Calculated properties

HSE06 gives CdZn3S2Te2(11-20) surface (No. 156) (slab thickness = 10.3 Å) a surface energy per unit area of 0.2 J/m2. r2SCAN predicts that Ti4Ag2Al9Fe (No. 8) (dopants on nearby sites) has a minimum Fe–Fe separation of 2.693 Å.